Computed values

RS-DDH run on Sn2TiS5Se (Cm) finished: calculated band gap = 0.85 eV
SCAN+rVV10 run on dicesium hexachloroplutonate (P-3m1) finished: largest spin moment on one atom = 4.245 μB
PBEsol run on strontium disilicide (P-3m1) finished: Drude plasma energy (along c) = 2.890 eV, resistivity times mean free path, ρλ (mean over directions) = 28.56 10⁻¹⁶ Ω m², resistivity times mean free path, ρλ (in the basal plane) = 25.20 10⁻¹⁶ Ω m², resistivity times mean free path, ρλ (along c) = 38.97 10⁻¹⁶ Ω m², energy relative to the I41/amd structure = 16.70 meV/atom, Poisson's ratio (Hill average) = 0.250
LDA run on LiLaSn2O6 (R3) finished: calculated smallest direct gap = 2.584 eV